DFT results

Cs1 H4 Pd1 Rb1 (space group No. 118) / GGA-PBEsol / polycrystalline shear modulus in the Voigt-Reuss-Hill approximation: 5.56 GPa / Young's modulus (Voigt–Reuss–Hill average): 14.72 GPa / largest normal-mode wavenumber at the simulation cell's Brillouin-zone center: 1854 cm^-1 / ΔH<sub>mix</sub> relative to Cs<sub>2</sub>PdH<sub>4</sub> (P42/mnm) and Rb<sub>2</sub>PdH<sub>4</sub> (P42/mnm): 5.530 meV atom⁻¹ / Poisson's ratio from the Hill-averaged bulk and shear moduli: 0.322 / isotropic aggregate V<sub>P</sub>: 2.441 km/s